- free-standing (001) slab of antipolar orthorhombic (Pbca) ZrO2 with 6 cation layers, indexed on a 10.1 × 5.3 × 5.1 Å cell, bare, doped with 2 Y for Zr and 1 O vacancy per 53 Å² cell, dopants in the outermost cation layer: PBEsol on r2SCAN+rVV10 geometries (remark: not checked against measurements; includes a lasting rearrangement of the host) solution energy (taking up bixbyite Y2O3 and giving off monoclinic ZrO2) -0.245 eV per Y, change on doping in the vacuum-level step (face near the dopants minus far face) -0.02 eV
- M-phase (P21/c) Hf0.5Zr0.5O2 (001) film with 6 layers of metal ions and vacuum on both sides, Hf and Zr in alternate planes, 2×1 cell, bare, doped with 1 Y for Hf and 1 interstitial H per 53 Å² cell, dopants in the middle layers: r2SCAN on r2SCAN+rVV10 geometries (remark: not checked against measurements) solution energy (taking up bixbyite Y2O3 and H2O and giving off monoclinic HfO2) 0.082 eV per Y